r2SCAN meta-GGA run on Al at the coincidence interface of Mo(110) with O-terminated α-quartz SiO2(0001), most stable site, one solute atom per 1.19 nm², matched at 17:6 surface cells, rotated by 4.7°, SiO2 strained by -0.9% and -4.3% (remark: an idealized interface, with no sites tried inside the SiO2; the partner has distorted) finished: shortest Al-O distance from the solute = 1.84 Å, Bader charge of the Al solute = 1.50 e, Voronoi volume of the Al solute = 14.6 Å³